First-principles data

With DFT-HSE06, we obtain for V(H) in orthorhombic Rb₄Mg₃H₁₀ (space group Cmce) (8f (0, 0.24, 0.36)) a (0/+1) thermodynamic transition level above the valence band edge of 2.78 eV, a (0/+1) thermodynamic transition level below the conduction band edge of 1.68 eV, a (-1/0) thermodynamic transition level above the valence band edge of 3.83 eV and a (-1/0) thermodynamic transition level below the conduction band edge of 0.63 eV.
With r²SCAN with HSE06 band edges, we obtain for interstitial H in In3AlP4 (space group P-43m) a (-1/+1) thermodynamic transition level above the valence band edge of 1.29 eV and a (-1/+1) thermodynamic transition level below the conduction band edge of 0.72 eV.
Calculations on Gaᵢ in wurtzite gallium nitride (space group P6₃mc) with DFT-HSE06 (remark: further charges may be stable) yield a (+2/+3) thermodynamic transition level above the valence band edge of 2.02 eV, a (+2/+3) thermodynamic transition level below the conduction band edge of 1.17 eV, a (+1/+2) thermodynamic transition level above the valence band edge of 2.42 eV, a (+1/+2) thermodynamic transition level below the conduction band edge of 0.78 eV and a (0/+1) thermodynamic transition level below the conduction band edge of 0.03 eV.
Calculations on Nb(W) in hexagonal WMoSe₄ (space group P6̄m2) with r²SCAN+rVV10 with HSE06 band edges yield a (-1/0) thermodynamic transition level above the valence band edge of 0.09 eV and a (-1/0) thermodynamic transition level below the conduction band edge of 1.33 eV.